Calculated properties

When 3R-MoSeS is calculated with r2SCAN+D4, the net magnetic moment is 0.00 μB per atom.

When tetragonal CaBeAl₃ (I4mm, #107) is calculated with phonons alone in PBEsol, at 300 K, the mean free path of electrons at 300 K is 22.9 nm.